Computed values

When gaseous SiH2Br (name: bromosilyl radical) is calculated with binary-encounter-Bethe (BEB) theory on G0W0 levels//ωB97X-D3(BJ) (remark: not checked against measurements), the electron energy E_max at peak ionization cross section is 58 eV. When gaseous CI (name: iodomethylidyne radical) is calculated with binary-encounter-Bethe (BEB) theory on G0W0 levels//ωB97X-D3(BJ) (remark: not checked against measurements), the electron energy E_max at peak ionization cross section is 60 eV. We ran binary-encounter-Bethe (BEB) theory on G0W0 levels//ωB97X-D3(BJ) on gaseous SiCl3(Me-amd) (name: trichloro(N,N'-dimethylacetamidinato)silane) (remark: not checked against measurements) and found that its electron energy E_max at peak ionization cross section is 71 eV. When gaseous Sn(SH)4 (name: tetrakis(sulfanyl)tin) is calculated with binary-encounter-Bethe (BEB) theory on G0W0 levels//ωB97X-D3(BJ) (remark: not checked against measurements), the electron energy E_max at peak ionization cross section is 59 eV. When gaseous CF3CH2CHF2 (name: 1,1,1,3,3-pentafluoropropane) is calculated with binary-encounter-Bethe (BEB) theory on G0W0 levels//ωB97X-D3(BJ) (remark: not checked against measurements), the electron energy E_max at peak ionization cross section is 111 eV. We ran binary-encounter-Bethe (BEB) theory on G0W0 levels//ωB97X-D3(BJ) on gaseous mmp (name: 1-methoxy-2-methyl-2-propoxyl radical) (remark: not checked against measurements) and found that its electron energy E_max at peak ionization cross section is 80 eV. We ran binary-encounter-Bethe (BEB) theory on Hartree-Fock orbitals with an ωB97M-V threshold on gaseous BMe2(Me-amd) (name: (N,N'-dimethylacetamidinato)dimethylborane) (remark: not checked against measurements) and found that its electron energy E_max at peak ionization cross section is 76 eV. We ran binary-encounter-Bethe (BEB) theory on G0W0 levels//ωB97X-D3(BJ) on gaseous Si(O)H2 (name: dihydridooxosilicon) (remark: not checked against measurements) and found that its electron energy E_max at peak ionization cross section is 74 eV. We ran binary-encounter-Bethe (BEB) theory on G0W0 levels//ωB97X-D3(BJ) on gaseous Ga(vinyl)2 (name: divinylgallium) (remark: not checked against measurements) and found that its electron energy E_max at peak ionization cross section is 70 eV. We ran binary-encounter-Bethe (BEB) theory on G0W0 levels//ωB97X-D3(BJ) on gaseous PMe (name: methylphosphorus) (remark: not checked against measurements) and found that its electron energy E_max at peak ionization cross section is 62 eV. When gaseous SiH3(CF3) (name: (trifluoromethyl)silane) is calculated with binary-encounter-Bethe (BEB) theory on G0W0 levels//ωB97X-D3(BJ) (remark: not checked against measurements), the electron energy E_max at peak ionization cross section is 94 eV. We ran binary-encounter-Bethe (BEB) theory on Hartree-Fock orbitals with an ωB97M-V threshold on gaseous BH(tBu)2 (name: bis(tert-butyl)borane) (remark: not checked against measurements) and found that its electron energy E_max at peak ionization cross section is 74 eV. We ran binary-encounter-Bethe (BEB) theory on Hartree-Fock orbitals with an ωB97M-V threshold on gaseous Te(NH2)(OtBu) (name: amido(tert-butoxo)tellurium) (remark: not checked against measurements) and found that its electron energy E_max at peak ionization cross section is 74 eV. We ran binary-encounter-Bethe (BEB) theory on G0W0 levels//ωB97X-D3(BJ) on gaseous SiHEt2 (name: diethylhydridosilicon) (remark: not checked against measurements) and found that its electron energy E_max at peak ionization cross section is 67 eV. When gaseous GaMe2(SMe) (name: (methanethiolato)dimethylgallium) is calculated with binary-encounter-Bethe (BEB) theory on G0W0 levels//ωB97X-D3(BJ) (remark: not checked against measurements), the electron energy E_max at peak ionization cross section is 68 eV. When gaseous HNCO (name: isocyanic acid) is calculated with binary-encounter-Bethe (BEB) theory on G0W0 levels//ωB97X-D3(BJ) (remark: not checked against measurements), the electron energy E_max at peak ionization cross section is 92 eV.